Formula; System; Method; Remark; ε(+2/+1) − E_VBM, 4H-SiC [eV]; ε(-1/-2) − E_VBM, 4H-SiC [eV]
C interstitial near the SiO2/4H-SiC(1-100) interface; in a-SiO2, 1.0 Å from interface 1, nearest neighbours 1 C + 1 O (q = +2) and 1 O (q = -2); HISS; "one site in one model; one charge is only metastable; includes a wider rearrangement of the stack; its rebonding leaves an atom further out short of a bond; the same calculation in HSE06 missed its lab check"; -0.10; 3.93